Compound, Space group, Theory, Result
HgGaCl4, P-1, r²SCAN+rVV10, distance to the next valence band 0.69 eV
WMoBeB, "Amm2, #38", DFT-r2SCAN, absorption of a small sphere in water (400 to 700 nm) 13 μm²/μm³; absorption of a small sphere in water (700 to 1350 nm) 5.8 μm²/μm³
AlVO4, "C2/m, #12", DFT-r2SCAN, shear modulus 87.4 GPa; Young's modulus 225 GPa; Poisson ratio 0.29; density 3.70 g/cm³; hydrostatic bulk modulus 169 GPa; universal anisotropy index 0.29
Li4CuAl3O8, "R-3m, #166", r²SCAN shifted to the HSE06 gap, refractive index at long wavelengths 1.94; electronic permittivity 3.75; refractive index at 589 nm 2.06; birefringence at long wavelengths 0.224; birefringence at 589 nm 0.336; Abbe number 7.5